Computed values

Crystal  Symmetry  System  Functional  Remark  Effective mass of electrons [m_e]
tetragonal SrHfO₃  I4/mcm  -  GLLB-SC  -  0.69
fergusonite LaNbO₄  C2/c  +2.25% shear strain between [100] and [010]  HSE06  -  1.14
C₈H₂₆Al₂N₄  P1̄  at 3 GPa  rVV10  -  1.26
CaAgAuSiTe₃Se  P1  -  TASK  -  0.52
LuAsO3  R3m  -  PBEsol  doubtful: two programs disagree under PBEsol  0.90
C8H18N2O4  C2/m  at 4 GPa  optB86b-vdW  doubtful  1.88
In₂AlN₃  P3m1  +0.5% uniaxial strain along [0001]  PBEsol  -  0.07
CH₇F₅N₆O₂S  P1̄  at 2 GPa  r2SCAN+D3(BJ)  doubtful  7.51
SrCu₂O₄  I4₁/a  +3.6% shear strain between [110] and [001]  PBEsol  doubtful: two programs disagree under PBEsol  7.27
XeF₄  I4/m  -  rVV10  -  1.93
Sn₂ZrPbO₆  P4mm  at 5 GPa  r2SCAN  -  0.34
C12H16Cl4N2O6Pt  P-1  at 8 GPa  r2SCAN+SOC  -  1.26
CsMnBr₃  P6₃/mmc  +2% biaxial strain in the (0001) plane  BEEF-vdW  not the ground state  2.02
Ca2BiSbO6  C2/m  on the lattice of Ba2BiSbO6  LAK  -  0.57
Li₄HF₃  Pm3̄m  +1.5% uniaxial strain along [111]  HSE06  doubtful: the differences between the cells may be largely numerical noise or rounding  1.20
PbCd3Te4  R3m  on the lattice of PbZn3Te4  PBEsol  -  0.43
C₄H₁₀N₄O₂  P1̄  at 1 GPa  LDA  doubtful: the cells may differ in a second way, such as a distortion that only some of them made, so their differences needn't come from the stated change  2.03
Ca₃Sc₂O₆  I4/mmm  on the lattice of Ca3Al2O6  r2SCAN  doubtful  1.20
BeZn₃S₃Se  Cm  -  PBEsol  -  0.20
Sn₂GeSSe₅  P3m1  -  r2SCAN+rVV10  doubtful: the gap is so narrow that the bands may be inverted  0.42
Tl₂PbBr₄  C2/m  -  r2SCAN  -  0.30
Mg₂PbS₃  P3̄m1  -  MN15-L  -  0.45
BaHSeI  P6₃mc  -  PBEsol  -  0.69
C₁₈H₁₄O₂S₂  P1̄  at 4 GPa  HSEsol  -  0.87
C5H7Cl2N5  Pnma  -  r2SCAN+D3(BJ)  -  2.28
CaCu₂SiSe₃Te  Ama2  -  PBEsol  -  0.15
KCaSbBr₂Cl₄  C2  -  HSE06  -  1.11
CsAgC₂  P4₂/mmc  -  PBEsol  -  0.43
Pb₂ZrTiO₆  P4/mmm  -  revTPSS  doubtful  0.76
Mg₂Al₂Se₅  P3̄m1  at 1 GPa  HSE06+D3  -  0.20
TiSnPtS₆  R3  +2% biaxial strain in the (0001) plane, other dimensions held  HSE06+D3  -  1.18
InAl₅N₆  P3m1  -  PBEsol  -  0.36